r²SCAN + transition-state theory predicts that H interstitial in amorphous InGaZnO₄ (cooling rate 3 K/ps) (simulation cell of 168 atoms, sample ID 8) (remark: a learned potential made the glass; not checked against measurements) has a proton/deuteron diffusivity ratio (100 °C) of 1.0 and a proton/deuteron diffusivity ratio (200 °C) of 1.0.

r²SCAN + transition-state theory predicts that H at an interstitial site in amorphous In-Ga-Zn oxide (In:Ga:Zn = 4:1:1 at. ratio) (simulation cell of 174 atoms, sample ID 3) (remark: a learned potential made the glass; not checked against measurements) has a proton/deuteron diffusivity ratio (100 °C) of 1.3 and a proton/deuteron diffusivity ratio (200 °C) of 1.3.